Pb₂TiTcO₆ in No. 38; r²SCAN+U; enthalpy of formation: -2.06 eV atom⁻¹
Ta₂NbN₃ in No. 187; DFT-r2SCAN; compression modulus: 352 GPa
Mn₂VO₄ in No. 74; r²SCAN+U; maximum magnetic moment on an individual atom: 4.10 μ_B; volume magnetization μ_0M: 0.00 T; FM stabilisation energy against the most favourable competing order: -8 meV per magnetic atom
UIrPtAlSi in No. 129, Hᵢ center; DFT-r2SCAN; H binding energy (one added atom): -0.24 eV; ΔV on adding one H atom: 2.1 Å3; change in total magnetic moment of the cell on adding one H atom: 0.12 μ_B